According to r²SCAN, Ta8Nb2Al (P-1, no. 2) has an ε_1 at 633 nm of -6.9 and an imaginary dielectric function ε_2(633 nm) of 18.